Calculated properties

p(2×2) asymmetric-dimer model of clean Si(100), one impact of a neutral 25 eV Br atom, impacting along the normal, in-plane distances 1.79 Å from the uppermost Si and 0.84 Å from an Si 1.4 Å below the top, at 0 K
functional: PBEsol on r2SCAN geometries
remark: not checked against measurements; a longer run might end differently; one trajectory, not a mean
residual energy change of the relaxed slab with the Br and everything it emitted, at rest, versus the pristine slab and the isolated projectile: -1.82 eV

Cl-exchanged α-quartz SiO2(0001) (9.7 geminal silanols per nm², 6.3 OH→Cl exchanges per nm²), one impact of a neutral 25 eV Ar atom, θ = 0°, aim point 0.1 Å from the topmost Si atom, impact parameters 1.97 Å to Cl at 2.7 Å above the top and 1.32 Å to H at 1.7 Å above the top, T = 0 K
functional: PBEsol on r2SCAN geometries
remark: not checked against measurements; one trajectory, not a mean; too near zero to tell its sign
net impact-induced energy change after slab relaxation, counting departed species at rest and taking the unimpacted slab plus free projectile as zero: 0.32 eV

hydroxylated α-Al2O3(0001), with 15.3 bridging OH per nm², one impact of a neutral 50 eV Ar atom, incident along the normal, on a line that passes 1.44 Å from H 0.8 Å above the top and 0.95 Å from O at the top, slab at 0 K
functional: PBEsol on r2SCAN geometries
remark: not checked against measurements; a longer run might end differently; one trajectory, not a mean
net impact-induced energy change after slab relaxation, counting departed species at rest and taking the unimpacted slab plus free projectile as zero: 3.73 eV